Computed values

Crystal	System	Method	Remark	Result
gas-phase electron-impact dissociative ionization NbOCl$_{2}$ + e⁻ → Cl⁺ + NbOCl + 2e⁻	-	CCSD(T)//ωB97X-D3(BJ)	not checked against measurements; some of this molecule's thresholds have a large triples correction	E$_{th}$ (thermochemical, 0 K) 17.81 eV
gaseous W(CO)2(NO)	name: dicarbonyl(nitrosyl)tungsten	ωB97M-V//ωB97X-D3(BJ)	a ground state's spin is unsure; spin-contaminated	fraction of the relaxed anion's excess-electron orbital outside the occupied free-atom shells 8 %; r$_{rms}$ (added-electron orbital, anion at its optimized geometry) 2.1 angstrom
isolated neutral Ru–W atom pair	lowest electronic state found, classical scattering by the repulsive part of the potential, W striking Ru at rest, by laboratory energy	scalar-relativistic r²SCAN	not checked against measurements	nuclear stopping power per unit atomic number density at 282 eV 603 eV Å²; nuclear stopping power per unit atomic number density at 846 eV 1240 eV Å²; nuclear stopping power per unit atomic number density at 2819 eV 2490 eV Å²; nuclear stopping power per unit atomic number density at 8457 eV 4230 eV Å²
vacancy-compensated Mg-doped ZrO$_{2}$ (monoclinic, P21/c) with 6.25% Mg on cation sites and 3.12% vacancies on O sites	clamped to the polar phase's (111) plane at +2% biaxial strain, in its own lowest orientation, one quasi-random Zr30Mg2O62 cell	r²SCAN+rVV10	-	average effective coordination number of Mg 5.7; average bond length of Mg 2.111 angstrom; average effective coordination number of Zr 6.6; average bond length of Zr 2.135 angstrom; average effective coordination number of O 3.4; average bond length of O 2.132 angstrom